Crystal & Space group & Case & Functional & Remark & Result & lab value \\
\hline
Cr3PtN & Pm-3m & +2.4% biaxial strain in the (111) plane & PBE & - & near-Fermi-level density of states (DOS, window half-width ≈ 0.2 eV) 1.308 states/eV per atom; spin polarisation in the vicinity of the Fermi level 3.93 %; highest spin magnetic moment among all atomic sites 0.562 μ_B; energy difference ΔE with respect to the unstrained lattice 17.67 meV atom⁻¹; mean in-plane stress σ$_{∥}$ (positive = tensile) 10.29 GPa & - \\
tetragonal dimanganese antimonide & P4/nmm, No. 129 & - & vdW-DF2 & not the ground state & near-Fermi-level density of states (DOS, window half-width ≈ 0.2 eV) 0.694 states/eV per atom; spin polarisation in the vicinity of the Fermi level -25.21 %; highest spin magnetic moment among all atomic sites 3.895 μ_B & ordered moment 2.13 μB (Cu2Sb type, for Mn, Mn I site) \\